DFT results

Experimentally, unstrained ZnO (P63mc) has a band gap of 3.2 eV (300 K). We ran WC on zinc oxide ([0001]–[1-100] shear strain: +4.5%) and found that its computed minimum direct energy gap is 0.720 eV. We ran TPSS on PdCs2H3Cl (space group Amm2, #38) and found that its computed minimum direct energy gap is 2.487 eV. When In2SrSe4 (space group I422, #97) is calculated with GW (G₀W₀@r2SCAN), the computed minimum direct energy gap is 3.098 eV. We ran evGW@r2SCAN on ScAlN2 (space group P2/m) and found that its computed minimum direct energy gap is 2.391 eV.